Calculated properties

Crystal & Space group & Case & Method & Result \\
\hline
AlPbS$_2$F & P4/mmm & sheared by +2.25% between the [001] and [100] axes & PET-MAD-S 1.6 (machine-learned potential) & strain-induced change in total energy 1.599 meV atom⁻¹; shear stress component 1.304 GPa \\
titanium tribromide (TiBr$_3$) & - & free-standing 2D crystal, -1.5% uniaxial strain along the shortest lattice vector & DFT-PBEsol & WF 4.86 eV \\
Al$_2$YTiO$_6$ & P$\bar{3}$m1 & sheared by +4.5% between the [1$\bar{1}$00] and [0001] axes & DFT-PBE & spin polarisation near the Fermi level 100 %; largest atomic spin magnetic moment 0.868 μB; strain-induced change in total energy 8.653 meV atom⁻¹; shear stress component 5.528 GPa \\
Sn$_3$HfS$_8$ & Pmmm & - & DFT-PBEsol & formation energy from the elements -0.42 eV/atom \\